First-principles data

VO2 in P21/c
functional: r2SCAN+rVV10
enthalpy of formation: -2.6 eV per atom
lab value: formation enthalpy = -172 kcal/mol (298 K)

tetragonal GaIn₁₅N₁₆ in P4̄2m
functional: r2SCAN+rVV10
enthalpy of formation: -0.2 eV per atom